Formula & Symmetry & Theory & Energy relative to the C2/m ordering with 44% unlike pairs [meV atom⁻¹] \\
\hline
Hf3CN2 & #12 & PET-OMAD-S (machine-learned potential) & -3.096 \\